DFT results

PBE0-D3(BJ)//ωB97X-D3(BJ) gives the appearance of H⁺ from gaseous MoO2H2 under electron impact (co-products: MoO2H + 2 e⁻) (remark: not checked against measurements) a thermochemical reaction threshold ΔE(0 K) of 16.53 eV.

PBE0-D3(BJ)//ωB97X-D3(BJ) gives the gas-phase dissociative ionization e⁻ + Ru(C2H4) → Ru⁺ + C2H4 + 2 e⁻ (remark: not checked against measurements; an atom's spin-orbit lowering may be too small) a thermochemical reaction threshold ΔE(0 K) of 8.86 eV.

r²SCAN-D4//ωB97X-D3(BJ) predicts that the gas-phase dissociative ionization e⁻ + WO2(OH) → WO2 + OH⁺ + 2 e⁻ (remark: not checked against measurements) has a thermochemical reaction threshold ΔE(0 K) of 18.34 eV.

ωB97M-V//ωB97X-D3(BJ) predicts that the gas-phase dissociative ionization e⁻ + WF6(NHMe2) → WF6⁺ + HNMe2 + 2 e⁻ (remark: not checked against measurements) has a thermochemical reaction threshold ΔE(0 K) of 14.47 eV.

ωB97M-V//ωB97X-D3(BJ) gives the gas-phase ion-pair dissociation e⁻ + GeCl2I → GeCl2⁺ + I⁻ + e⁻ (remark: not checked against measurements) a thermochemical reaction threshold ΔE(0 K) of 7.85 eV.

ωB97M-V//ωB97X-D3(BJ) gives the electron-induced cleavage of a free Nb(SH)4 molecule into neutral Nb(SH)3, the SH⁺ fragment ion and 2 outgoing electrons (remark: not checked against measurements) a thermochemical reaction threshold ΔE(0 K) of 13.78 eV.

r²SCAN-D4//ωB97X-D3(BJ) gives the gas-phase ion-pair formation e⁻ + PH2Et → PHEt⁺ (rearranged) + H⁻ + e⁻ (remark: not checked against measurements) a thermochemical reaction threshold ΔE(0 K) of 10.62 eV.

ωB97M-V//ωB97X-D3(BJ) predicts that the gas-phase dissociative electron attachment e⁻ + AuMe(PH3) → Au(PH3)⁻ + CH3 (remark: not checked against measurements) has a thermochemical reaction threshold ΔE(0 K) of 1.89 eV.

B2GP-PLYP-D3(BJ)//ωB97X-D3(BJ) gives the reaction Nb(NH2)4(g) + e⁻ → Nb(NH2)3⁻(g) + NH2(g) (remark: not checked against measurements; a ground state's spin is unsure) a thermochemical reaction threshold ΔE(0 K) of 3.86 eV.

r²SCAN-D4//ωB97X-D3(BJ) gives dissociative ionization of gas-phase VF4 by electron impact to give VF3⁺ + F + 2e⁻ (remark: not checked against measurements; a structure keeps a stray imaginary mode) a thermochemical reaction threshold ΔE(0 K) of 14.70 eV.

B2GP-PLYP-D3(BJ)//ωB97X-D3(BJ) predicts that the gas-phase dissociative ionization e⁻ + NI3 → NI2 + I⁺ + 2 e⁻ (remark: not checked against measurements) has a thermochemical reaction threshold ΔE(0 K) of 11.34 eV.

PBE0-D3(BJ)//ωB97X-D3(BJ) predicts that the gas-phase dissociative ionization e⁻ + VO(OiPr)2 → VO(OiPr) + OiPr⁺ (rearranged) + 2 e⁻ (remark: not checked against measurements) has a thermochemical reaction threshold ΔE(0 K) of 9.89 eV.

ωB97M-V//ωB97X-D3(BJ) predicts that the appearance of O⁺ from gaseous SeO(OH) under electron impact (co-products: Se(OH) + 2 e⁻) (remark: not checked against measurements) has a thermochemical reaction threshold ΔE(0 K) of 17.82 eV.

r²SCAN-D4//ωB97X-D3(BJ) gives the gas-phase dissociative ionization e⁻ + HfCpBr → HfCp⁺ + Br + 2 e⁻ (remark: not checked against measurements; a ground state's spin is unsure) a thermochemical reaction threshold ΔE(0 K) of 10.83 eV.

PBE0-D3(BJ)//ωB97X-D3(BJ) predicts that the gas-phase dissociative electron attachment e⁻ + Ti(iPr)(OMe)3 → Ti(OMe)3 + iPr⁻ (remark: not checked against measurements) has a thermochemical reaction threshold ΔE(0 K) of 2.41 eV.

B2GP-PLYP-D3(BJ)//ωB97X-D3(BJ) predicts that SeBr(g) + e⁻ → Se⁻(g) + Br(g) (remark: not checked against measurements) has a thermochemical reaction threshold ΔE(0 K) of 0.31 eV.